First-principles data

At the HSE06, on the structure from r2SCAN, of the electrons alone, at long wavelengths level, Ca2Mn3O8 (space group C2/m) shows a birefringence of 0.466 and a refractive index of 2.202.

At the DFT-r2SCAN level, LaMg3Ru (space group Pnma, orthorhombic) shows a density of 4.47 g/cm³, an energy above competing phases of 28 meV/atom, a cohesive energy of 3.23 eV/atom and a states at Fermi level of 0.64 per eV per atom.

According to DFT-r2SCAN, the (301) surface of Ti4TaAl3 (space group I4/mcm) has a surface energy of 2.1 J/m2.

At the DFT-r2SCAN level, In2Se3Zr (space group P21/m, monoclinic) shows a net magnetic moment of 0.0 μB/atom.